a single Cl adatom on Al(110)
functional: r2SCAN+rVV10
nearest-neighbor Al distance at the lowest-energy site: 2.15 Å
adatom height at the lowest-energy site, relative to the outermost atom of the clean surface: 2.35 Å
Bader charge at the most stable site: -0.86 e
adatom local spin magnetic moment, magnitude, by Hirshfeld analysis at the energetically most favorable site: 0.00 μ_B